Computed values

An isolated sheet of In2SeS (-2% biaxial strain in its plane) was studied in PBEsol (remark: doubtful), where its ionization energy equals 6.35 eV.
An isolated sheet of Zr2Se3Te was studied in PBEsol, where its ionization energy equals 5.74 eV.
Within r2SCAN, an isolated sheet of MoSe2 is found to have an ionization energy of 5.55 eV.
Within PW91, an isolated sheet of SnPtS4 (-1% biaxial strain in its plane) is found to have an ionization energy of 6.12 eV.
Within PBEsol, an isolated sheet of GeWTe3 (on the lattice of GeCrTe3) is found to have an ionization energy of 4.42 eV.
An isolated sheet of GeCrTe3 was studied in PBE, where its ionization energy equals 4.84 eV.
A sheet of Sb2SeTe2 (+1% biaxial strain in its plane) was studied in HSE06@PBE, where its ionization energy equals 5.33 eV.
Within HSE06, an isolated sheet of Bi2Te2S is found to have an ionization energy of 5.93 eV.
Within HSE06@PBE, a sheet of ZrSSe (remark: doubtful) is found to have an ionization energy of 6.19 eV.
An isolated sheet of InGaS2 was studied in PBE0@PBE (remark: doubtful), where its ionization energy equals 7.07 eV.
A sheet of MoO2 (+2% biaxial strain in its plane) was studied in r2SCAN, where its ionization energy equals 6.73 eV.
Within PBEsol+D3, an isolated sheet of Bi2InSbS6 (remark: doubtful) is found to have an ionization energy of 5.89 eV.
An isolated sheet of W2S3Se was studied in HSE06@PBE (remark: doubtful), where its ionization energy equals 5.49 eV.
An isolated sheet of MoS2 (+0.8% biaxial strain in its plane) was studied in HSE06, where its ionization energy equals 6.41 eV.
A sheet of PtSe2 was studied in PBEsol, where its ionization energy equals 5.72 eV.
An isolated sheet of BiSbS3 was studied in PBE, where its ionization energy equals 5.95 eV.
A sheet of HSnPO3 (+1.5% uniaxial strain in its plane, at right angles to a shortest lattice vector) was studied in PBEsol, where its ionization energy equals 6.07 eV.
Within rSCAN, an isolated sheet of SnPtS2Se2 is found to have an ionization energy of 5.86 eV.
Within LDA, an isolated sheet of WMoSe3Te (remark: doubtful) is found to have an ionization energy of 5.57 eV.
An isolated sheet of GaS (on the lattice of GaSe) was studied in PBEsol, where its ionization energy equals 6.08 eV.
Within LDA, an isolated sheet of SnBi2Te4 is found to have an ionization energy of 5.23 eV.
An isolated sheet of ScTeCl (+3.6% uniaxial strain in its plane, at right angles to a shortest lattice vector, other dimensions held) was studied in PBE, where its ionization energy equals 6.87 eV.
Within PBEsol, an isolated sheet of SnSc2Se4 (remark: doubtful) is found to have an ionization energy of 5.41 eV.
A sheet of WMoS4 was studied in PBE, where its ionization energy equals 5.84 eV.
An isolated sheet of In2Ga2SSe3 (-1.5% biaxial strain in its plane) was studied in PBEsol (remark: doubtful), where its ionization energy equals 5.96 eV.
Within LDA, a sheet of MoTe2 is found to have an ionization energy of 5.07 eV.
Within LAK, an isolated sheet of WO2 is found to have an ionization energy of 6.62 eV.
A sheet of Ga2TeSe (+1% biaxial strain in its plane) was studied in revPBE (remark: doubtful), where its ionization energy equals 5.55 eV.
Within HSE06, an isolated sheet of MoSSe (-1% biaxial strain in its plane) (remark: doubtful) is found to have an ionization energy of 6.38 eV.
Within HSE06@PBE, a sheet of Bi3Sb3SeS2Te6 (-0.8% biaxial strain in its plane) (remark: doubtful) is found to have an ionization energy of 4.91 eV.
A sheet of CoCl2 (+1% uniaxial strain in its plane, at right angles to a shortest lattice vector) was studied in HSEsol, where its ionization energy equals 8.15 eV.
A sheet of Bi2S3 (+2% biaxial strain in its plane) was studied in HSE06, where its ionization energy equals 6.44 eV.